r²SCAN predicts that an In atom (bonded to 5 O at 2.03 to 2.20 Å) in glassy In$_{2}$O$_{3}$ (defect-free quenched configuration #4) (remark: such values missed their lab check, which had only other elements; a learned potential made the glass) has a quadrupole coupling C_Q of ¹¹⁵In of 152 MHz and a field-gradient asymmetry η of 0.41.

transition-state theory on HSE06-D3(BJ)//r2SCAN+rVV10 gives bis(ethylcyclopentadienyl)ruthenium adsorbed on a full inhibitor layer of octylphosphonic acid (bound by OctPO3H2 + OH* → PC8H18O3* + H2O; 0.7 per nm²) on methylated amorphous SiO$_{2}$ with 2.8 Si-CH$_{3}$/nm² and 1.4 OH/nm² (model of SiOCH) (lateral cell area: 1.45 nm²) (remark: not checked against measurements; one patch of a glass that a learned potential made; the slab may have a lower form; with estimated vibrations) a Arrhenius activation energy of molecular desorption (250 °C) of 0.90 eV, a log10 of the rate constant of molecular desorption in s⁻¹ (150 °C) of 7.5, a log10 of the rate constant of molecular desorption in s⁻¹ (250 °C) of 9.6 and a log10 of the rate constant of molecular desorption in s⁻¹ (350 °C) of 11.0.

B2GP-PLYP-D3(BJ)//ωB97X-D3(BJ) gives electron-impact dissociative attachment of ClO$_{3}$F gas forming ClO$_{2}$F and O⁻ (remark: not checked against measurements) a thermochemical threshold energy at 0 K of 0.61 eV.

PBE0-D3(BJ)//ωB97X-D3(BJ) gives the gas-phase reaction MoCl5 + Si(OH)(CH3)(OSiH3)2 → Mo(OSi(CH3)(OSiH3)2)Cl4 + HCl (second reactant: a molecular model of a silanol beside a methyl; surface modeled: a low-k organosilicate) (remark: not checked against measurements) a reaction enthalpy at 298 K of -52.6 kJ/mol.

scalar-relativistic r2SCAN predicts that the Ni + Hf system (two neutral atoms in free space) (lowest electronic state found, head-on collision, vs. center-of-mass energy) (remark: not checked against measurements; lacks spin-orbit coupling, which matters here) has a distance of closest approach (at 1 eV) of 1.650 Å, a distance of closest approach (at 3 eV) of 1.581 Å, a distance of closest approach (at 10 eV) of 1.445 Å, a distance of closest approach (at 30 eV) of 1.268 Å and a distance of closest approach (at 100 eV) of 1.048 Å.

CCSD(T)//ωB97X-D3(BJ) predicts that the gas-phase dissociative ionization e⁻ + SbH3 → SbH2⁺ + H + 2 e⁻ (remark: not checked against measurements) has a thermochemical threshold energy at 0 K of 11.37 eV.

LDA predicts that Al-doped rutile TiO$_{2}$ with 4 Al replacing Ti and 2 O vacancies per 16 formula units (lowest in energy of the arrangements tried, cell shape and volume relaxed) (remark: not checked against measurements) has an energy relative to 0.75 rutile TiO2 + 0.125 corundum Al2O3 of 178.1 meV per formula unit.

RPBE//r2SCAN+rVV10 predicts that the ligand transfer F* + SiCl4 → Cl* + SiFCl3, which hands Cl to a top Y atom (originally bonded to 8 F) on YF$_{3}$(010) slab (lateral cell area of 1.66 nm²) (remark: r2SCAN+rVV10 missed its lab check on barriers) has an activation barrier (from the adsorbed state) of 1.02 eV, a transition-state energy (relative to the separated reactants) of 1.40 eV, a reverse barrier (from the adsorbed products) of 1.08 eV and an overall barrier (largest rise from any state to a later one, desorption included) of 1.40 eV.

LAK on r2SCAN geometries predicts that an O atom (bonded to 3 In; 3.98 Å from the defect) at an O vacancy (charge 0; the missing O was bonded to 1 In, 1 Ga and 1 Zn; nearest metals Ga at 1.5 Å, In at 1.9 Å, Zn at 2.2 Å, Ga at 3.3 Å and Ga at 3.4 Å) in low-density amorphous InGaZnO$_{4}$ (4.75 g/cm³) (remark: such values missed their lab check; a learned potential made the glass; the sign means little, as η is near 1) has a quadrupole coupling C_Q of ¹⁷O of -3.27 MHz.

ωB97M-V//ωB97X-D3(BJ) gives the gas-phase dissociative ionization e⁻ + ZnCl(hfac) → Zn(hfac)⁺ + Cl + 2 e⁻ (hfac: hexafluoroacetylacetonato) (remark: not checked against measurements) a thermochemical threshold energy at 0 K of 12.28 eV.

PBE0-D3(BJ)//ωB97X-D3(BJ) predicts that the gas-phase dissociative ionization e⁻ + Mo(NtBu)(NH2) → Mo(NH2)⁺ + NtBu + 2 e⁻ (remark: not checked against measurements) has a thermochemical threshold energy at 0 K of 11.28 eV.

r2SCAN+rVV10 gives MoO2Cl2 adsorbed on 4H-SiC(0001), with one OH on each top Si atom (coverage 1.02 per nm², intact) (remark: an idealized termination) a deformation energy of the surface of 0.06 eV, a deformation energy of the adsorbate of 0.02 eV, an interaction energy of the deformed adsorbate and surface of -0.53 eV, a nonlocal dispersion term of the adsorption energy of -0.28 eV, a zero-point energy change on adsorption of 0.02 eV and a highest harmonic wavenumber of the adsorbate of 1028 cm-1.

r2SCAN on r2SCAN+rVV10 geometries gives reacted AlMe2Cl (split into CH3AlCl (on Co and Si) and CH3 (on Si)) on (111)-oriented CoSi$_{2}$ with a bare surface ending in the atomic planes Si, Co, Si (adsorbate coverage of 0.91 per nm²) (remark: other products may be lower) a work function with the adsorbate of 4.76 eV.

rev-vdW-DF2 gives B_Ni in NiSi(111) (Ni/Si-terminated, site depth 4.0 Å) (unit cell with b < a < c) a height of B above the clean surface's top atoms of -3.89 Å, a displacement of B from the lattice site of 0.72 Å, a distance from B to the nearest Si of 2.02 Å, a distance from B to the nearest Ni of 2.10 Å, a Bader charge of B of -1.51 e and a largest displacement of a host atom of 0.42 Å.

HISS predicts that interstitial O in amorphous In-Ga-Zn oxide (In:Ga:Zn = 3:1:1) (at a site where it rests at charge 0 as a peroxide ion, with O bonded to Ga at 1.89 Å, In at 2.23 Å, and O bonded to Zn at 2.03 Å, In at 2.24 Å) (remark: a learned potential made the glass; not checked against measurements, and a related check on crystals missed; a single hole may be bound too weakly; one site in one model) has an effective correlation energy U of -1.43 eV.

r²SCAN predicts that the Ta$_{Si}$ defect in β-Si$_{3}$N$_{4}$ (charge state +1) has a Bader charge of N (one atom 3.4 Å from the defect's centre) of -2.31 e.